DFT results

At the the RPA on formation and cohesion (on r2SCAN's orbitals) level, Y4RuPt6Ge6 in Im-3m, cubic shows a formation energy from exact exchange plus RPA correlation (EXX+RPA) of -1.00 eV/atom and an atomisation energy per atom within the random phase approximation (RPA) of 5.73 eV/atom.